We ran r²SCAN on an O atom (bonded to 2 In and 1 Ga; 2.64 Å from the defect) at interstitial H (charge -1; as H on metal; nearest metals Ga at 1.8 Å, In at 1.9 Å, Ga at 2.7 Å, Zn at 3.0 Å and In at 3.1 Å) in InGaZnO4 in the amorphous phase (remark: such values missed their lab check; a learned potential made the glass; usually not the lowest form at this charge) and found that its ¹⁷O NMR quadrupolar coupling parameter C_Q is 4.21 MHz and its quadrupole asymmetry parameter η is 0.45.